Formula; Symmetry; System; Theory; Remark; Result
S_Al substitution at the Σ5 (310)[001] STGB in Cu3Au-type Al3Sc; -; solute concentration per unit boundary area: 1.89 nm⁻²; LAK + Landauer transport; "the same calculation in r2SCAN missed its lab check on pure metals' clean boundaries; may not be converged"; "solute contribution to the specific grain boundary resistance 0.5 fΩ m²; Sharvin-corrected specific resistance 2.31 fΩ m²; R̄ 57.1 %; Landauer conductance divided by cross-sectional area 0.2476 ×10¹⁵ S/m²"
Mo(110)-(2×1) with 0.5 ML of O in threefold hollow sites; -; "C atom (in C2H5O; bonded to 2 H, O and C) of reacted SiMe3(OEt) (split into C3H9Si (on O) and C2H5O (on Mo)), adsorption density 0.89 nm⁻²"; RPBE ΔSCF on r2SCAN+rVV10 geometries; "its lab check passed, but had no case like this; other products may be lower"; carbon 1s electron binding energy below the Fermi level after calibration against a single experimental peak 286.18 eV
Si3N4 on Si(111); -; model's 2 Si atoms bonded to three N and one H in the amorphous Si3N4 in a stack; PBEsol on HSE06 geometries; "atoms' shifts narrowly missed their lab check; one small model of the interface; the frozen core made Si's shifts 12% too large in test molecules; includes this model's interface dipole"; "site-averaged Si 2p XPS binding energy shift from the mean peak position inside the Si (initial-state approximation) 0.74 eV; min. initial-state Si 2p CLS (vs. Si interior average) 0.58 eV; Si 2p ΔBE_max (initial state, vs. Si-interior mean) 0.91 eV"
beta-Ga2O3; C2/m; Zn on Ga's site, charge +1, spin 1, on the Ga site with 4 O at a mean 1.84 Å, about Cs symmetry, nucleus: Ga with 6 O at 1.92 to 2.06 Å, 2.04 Å from the atom with the most spin, mean of 2 alike; HSE06; the isotropic part lacks core polarization; "gallium-69 hyperfine parameter along the principal axis of weakest coupling -23.9 MHz; ⁶⁹Ga principal hyperfine coupling constant (second largest in magnitude) -24.2 MHz; largest-magnitude principal value of the ⁶⁹Ga hyperfine tensor -24.4 MHz"
a regular Si-O bond near the interface of amorphous SiO2 on amorphous InGaZnO4 (model 2); -; 2.1 Å into the amorphous SiO2 from interface 1, total charge 0, reaction: Si-O + a free H atom → Si• + H-O; HISS; "one path at one site in one model; an end point may not be fully relaxed; the path dips below its start; not checked against measurements"; energy of the initial state relative to the neutral site alone and a free H atom 0.11 eV
an O vacancy in amorphous In-Ga-Zn oxide (In:Ga:Zn = 3:1:1); -; 168-atom sample no. 6, Fermi level at the conduction band minimum, against ½O2; DD-PBE0; "a learned potential made the glass; not checked against measurements"; "E_f at the most stable site (q = +2) 2.25 eV; E_f at the most stable site (q = 0) 2.33 eV"
cadmium(II) telluride (CdTe); F-43m; γ-line for a rigid shift of 1/6[11-2] on the (111) plane, glide set, εzz = +3% with z normal to the slip plane, energies as enthalpies at the resulting constant σzz; r²SCAN; -; Burgers vector magnitude of the slip 2.677 Å
splitting of the Si-H bond of the SiGe model compound Si(GeH3)F2-H by the F⁻ anion in water; -; 1 M etchant, 3 more waters treated explicitly, associative channel; r2SCAN-D4/SMD//B3LYP-D4; this method missed its lab check; "activation free energy at 25 °C (largest rise from the reactants or any earlier minimum) 66.6 kJ mol⁻¹; lg(k/s⁻¹) per bond from Eyring theory at 25 °C and c(etchant) = 1 mol/L 1.1"